DFT results

* EuAg3Au2 (space group Cmmm): PBE (remark: doubtful) density of states within about 0.4 eV of the Fermi energy 0.928 states/eV per atom, near-EF spin polarization 56.82 %